Simulation summary

crystal  symmetry  case  functional  E_vac − EF [eV]  experiment
(101)-oriented Zr₅Te₄ surface  I4/m, no. 87  slab thickness = 3.6 Å  r2SCAN meta-GGA  4.09  -
(100)-oriented SrMnIrP₂ surface  I4̄m2, no. 119  slab thickness = 7.9 Å  r2SCAN meta-GGA  3.89  -
(001)-oriented ScHfAg surface  Pnma, no. 62  slab thickness = 18.1 Å  rMS-RPBEl  3.61  -
NbSe₂I₂  -  neutral niobium vacancy defect (Vac_Nb) in a sheet, 30-site supercell  r2SCAN meta-GGA  5.29  -
(001)-oriented CoNi surface  Pnma, no. 62  slab thickness = 9.9 Å  r2SCAN meta-GGA  4.47  -
CrRh4  I4/m  (110) surface, 4.2 Å film  PBEsol+SOC  4.65  -
RuPt4Pd  P4/mmm  (110) surface, 3.9 Å film  DFT (PBEsol)  5.66  -
ScAuAg  -  (110) film, about 7 Å thick, with Cd for the outermost Ag  AM05  3.79  -
ErPd2In  Fm-3m  (110) surface, 4.7 Å film  DFT (PBEsol)  3.23  -
(101̄0)-oriented FeIrGa surface  P6̄2m, no. 189  slab thickness = 4.1 Å  optPBE-vdW  4.92  -
(0001)-oriented Fe surface  R3̄m, no. 166  slab thickness = 3.9 Å  DFT (PBEsol)  5.17  Fe (phase not stated): work function = 4.68 eV (one particular crystal face)
(100)-oriented VPtGa surface  I4mm, no. 107  slab thickness = 9.7 Å  HISS  4.34  -
AlGeTe₃  -  2D form  DFT (PBEsol)  5.05  -
Sc₂PtPd  -  (110)-oriented slab, approximately 9 Å thick, with Li on the outermost Pd sites  HSE06 hybrid DFT  3.59  -
Ti₃In  -  (001)-oriented slab, thickness ≈ 10 Å, indexed as {10-10} in the underlying hexagonal cell, Al substituted for the outermost In  DFT-LDA  4.03  -
(100)-oriented Ti₄Co surface  I4/m, no. 87  slab thickness = 3.5 Å  DFT (PBEsol)  3.77  -
Co2AuCuSn4  P-3m1  (10-10) surface, 10.5 Å film  HISS  4.50  -
Mg2Ag2In  P4/mbm  (100) surface, 7.5 Å film  r2SCAN meta-GGA  3.85  -
(101̄0)-oriented Sc₄PdNi₂Zn surface  R3̄m, no. 166  slab thickness = 6.5 Å  r²SCAN+rVV10  3.49  -
(110)-oriented WRu₂Al surface  Fm3̄m, no. 225  slab thickness = 8.6 Å  DFT (PBEsol)  4.75  -
(110)-oriented Sc₅Pd₄Zn surface  P4/mmm, no. 123  slab thickness = 6.9 Å  r2SCAN meta-GGA  3.69  -
(101̄0)-oriented Hf₂RuAl₃ surface  P6₃/mmc, no. 194  slab thickness = 4.5 Å  vdW-DF-cx  3.33  -
(112̄0)-oriented Ru₃CuAl₂ surface  P3̄m1, no. 164  slab thickness = 4.2 Å  DFT (PBEsol)  4.63  -
(001)-oriented TaRhP surface  Pnma, no. 62  slab thickness = 14.3 Å  HISS  4.45  -